DFT results

According to DFT (r2SCAN), LiNiUSe3 [P2_1/m, #11] has a Fermi-level density of states of 0.41 per eV per atom.